First-principles data

## tetragonal ordered In0.5Al0.5P (P-4m2, tetragonal), substitutional arsenic on the indium site
HSE results
minimum As–P interatomic distance in charge state -1: 2.44 Å
displacement of As from the lattice site in charge state -1: 0.53 Å
minimum As–P interatomic distance in charge state -2: 2.39 Å
displacement of As from the lattice site in charge state -2: 0.89 Å